Formula, System, Functional, Remark, Result
a shorted capacitor of polar (Pca21) Hf0.5Zr0.5O2 (111) between Rh(111) electrodes, "6 cation planes thick, ordered alloy, fcc Rh strained to fit the film, abrupt single-domain model, polarization counted from cubic fluorite, with 1/2 O added and 1/2 H added for each outermost cation at its top interface, polarized away from the top interface", PBEsol with a finer k-mesh on r²SCAN+rVV10 geometries, not checked against measurements; includes any change in the interface's reconstruction, "energy change from the stoichiometric interface (relative to O2 and H2 at 0 K, uncorrected) -2.40 eV per OH added"
otherwise H-covered Ge(110), "reaction GeH3SiH3(g) → GeH3* + SiH3* (dissociative adsorption) at two bonded surface atoms (bare Ge and bare Ge), 1.36 nm² cell", transition-state theory on r²SCAN+rVV10, this method missed its lab check on barriers; a lower path may exist, "log10 of the rate of crossing the barrier in s⁻¹ (from the gas at 1 Torr, per free site, 300 °C) -0.3; log10 of the rate of crossing the barrier in s⁻¹ (from the gas at 1 Torr, per free site, 400 °C) -0.1; log10 of the rate of crossing the barrier in s⁻¹ (from the gas at 1 Torr, per free site, 500 °C) 0.1; log10 of the rate constant of crossing the barrier in s⁻¹ (from the adsorbed state, 300 °C) 7.2; log10 of the rate constant of crossing the barrier in s⁻¹ (from the adsorbed state, 400 °C) 7.9; log10 of the rate constant of crossing the barrier in s⁻¹ (from the adsorbed state, 500 °C) 8.4"
the gas-phase protolysis Pt(CH3)2(CO)2 + CH3CH2OH → Pt(CH3CH2O)(CH3)(CO)2 + CH4, -, PW6B95-D3(BJ)//ωB97X-D3(BJ), the same calculation in ωB97M-V missed its lab check on transition metals' reaction enthalpies, reaction enthalpy at 298 K -20.1 kJ/mol
amorphous In-Ga-Zn-O (In:Ga:Zn = 1:1:4), "In atom (bonded to 5 O; 3.99 Å from the defect) at an O vacancy holding two H (charge 0; as two H on metals; the missing O was bonded to 1 In, 1 Ga and 2 Zn; nearest metals Ga at 1.8 Å, Zn at 2.1 Å, In at 2.4 Å, Zn at 2.6 Å and Ga at 3.3 Å)", r2SCAN, "such values missed their lab check, which had only other elements; a learned potential made the glass", quadrupole coupling C_Q of ¹¹⁵In 79 MHz; field-gradient asymmetry η 0.78